DFT results

We ran r²SCAN+U on crednerite CuMnO2 and found that its volumetric mass density is 5.39 g/cc and its energy relative to competing phases is -28 meV atom⁻¹. In the lab, it shows a density of 5380 kg/m³ (crednerite). When CaSiN2 (Cmce) is calculated with r2SCAN, the volumetric mass density is 3.18 g/cc, the energy relative to competing phases is 67 meV atom⁻¹ and the cohesion energy is 5.46 eV/atom. We ran r2SCAN on PtIn (C2/m) and found that its volumetric mass density is 13.65 g/cc, its energy relative to competing phases is 54 meV atom⁻¹, its cohesion energy is 4.61 eV/atom and its DOS at the Fermi level is 0.33 per eV per atom. We ran r²SCAN+rVV10 on SrHI (P4/nmm) and found that its volumetric mass density is 4.61 g/cc, its energy relative to competing phases is -45 meV atom⁻¹ and its cohesion energy is 3.30 eV/atom. Experiment gives SrHI (P4/nmm) a density of 4.43 g/cm³ (PbClF type, 298 K). We ran r2SCAN on Mg2Si5N8 (Pmn21) and found that its volumetric mass density is 3.20 g/cc, its energy relative to competing phases is 129 meV atom⁻¹ and its cohesion energy is 5.54 eV/atom. When LiBi2Cl7 (P-1) is calculated with r²SCAN+rVV10, the volumetric mass density is 4.01 g/cc, the energy relative to competing phases is 46 meV atom⁻¹ and the cohesion energy is 2.95 eV/atom. We ran r2SCAN on Mn2Ir4GaGe (R-3m) and found that its volumetric mass density is 15.24 g/cc, its energy relative to competing phases is 23 meV atom⁻¹, its cohesion energy is 5.64 eV/atom and its DOS at the Fermi level is 0.20 per eV per atom. When RbBeAs (P63/mmc) is calculated with r²SCAN+rVV10, the volumetric mass density is 3.89 g/cc, the energy relative to competing phases is 61 meV atom⁻¹ and the cohesion energy is 3.09 eV/atom. We ran r2SCAN on Fe3B4 (Immm) and found that its volumetric mass density is 6.46 g/cc, its energy relative to competing phases is 72 meV atom⁻¹, its cohesion energy is 5.69 eV/atom and its DOS at the Fermi level is 0.26 per eV per atom. We ran r2SCAN on Zn2VO4 (P4122) and found that its volumetric mass density is 5.53 g/cc, its energy relative to competing phases is 23 meV atom⁻¹ and its cohesion energy is 4.76 eV/atom. Measurements on Zn2VO4 (Fd-3m) find a density of 5200 kg/m³. We ran r2SCAN on LiPdH3 (Pm-3m) and found that its volumetric mass density is 4.58 g/cc, its energy relative to competing phases is 11 meV atom⁻¹, its cohesion energy is 2.84 eV/atom and its DOS at the Fermi level is 0.11 per eV per atom. When VFe4Co (P4/mmm) is calculated with r2SCAN, the volumetric mass density is 7.78 g/cc, the energy relative to competing phases is 20 meV atom⁻¹, the cohesion energy is 4.81 eV/atom and the DOS at the Fermi level is 0.50 per eV per atom. When RbSbTe2 (R-3m) is calculated with r²SCAN+rVV10, the volumetric mass density is 5.21 g/cc, the energy relative to competing phases is -4 meV atom⁻¹ and the cohesion energy is 2.76 eV/atom. We ran r2SCAN on Sr2GaIrO6 (C2/m) and found that its volumetric mass density is 7.43 g/cc, its energy relative to competing phases is 17 meV atom⁻¹, its cohesion energy is 5.20 eV/atom and its DOS at the Fermi level is 0.28 per eV per atom. When Cs2PtH6 (Fm-3m) is calculated with r2SCAN, the volumetric mass density is 4.29 g/cc, the energy relative to competing phases is -97 meV atom⁻¹ and the cohesion energy is 2.82 eV/atom. We ran r2SCAN on Sr2Ta5O9 (P4/mmm) and found that its volumetric mass density is 9.87 g/cc, its energy relative to competing phases is 48 meV atom⁻¹, its cohesion energy is 7.09 eV/atom and its DOS at the Fermi level is 0.13 per eV per atom.